compound; system; method; remark; result
3C-SiC:O (F-43m, 1.56% of Si sites, [O] = 7.6×10²⁰ cm⁻³); neutral dopant superlattice, r2SCAN cell parameters of the undoped host, mm2 (C_2v) symmetry at the dopant, SOC excluded; r²SCAN; not checked against measurements; "magnetic moment per impurity atom 2 μB; μ(O) 0.13 μB; magnetic moment on the atoms neighboring O 0.80 μB"
AlN (P63mc) with C on 6.25% of the Al sites (3.0×10²¹ cm⁻³); periodic array of neutral dopants, at the undoped r2SCAN lattice, site symmetry m, no spin-orbit coupling; r²SCAN; not checked against measurements; "magnetic moment per impurity atom 1 μB; μ(C) 0.46 μB; magnetic moment on the atoms neighboring C 0.09 μB"
MgZnO2 (Pmc21) with Mo on 6.25% of the Mg sites (1.3×10²¹ cm⁻³); ordered alloy, periodic array of neutral dopants, at the undoped r2SCAN lattice, site symmetry 1, no spin-orbit coupling; r²SCAN; "not checked against measurements; another form is close in energy, and other methods may prefer it"; "magnetic moment per impurity atom 3.02 μB; μ(Mo) 2.35 μB; magnetic moment on the atoms neighboring Mo 0.23 μB"
2H-MoTe2 (P63/mmc) with V on 12.5% of the Mo sites (1.6×10²¹ cm⁻³); bulk layered crystal, periodic array of neutral dopants, at the undoped r2SCAN+rVV10 lattice, no spin-orbit coupling; TASK on r2SCAN+rVV10 geometries; "not checked against measurements; its carriers are neither clearly free nor bound"; "magnetic moment per impurity atom 0.99 μB; μ(V) 1.37 μB; magnetic moment on the atoms neighboring V -0.48 μB"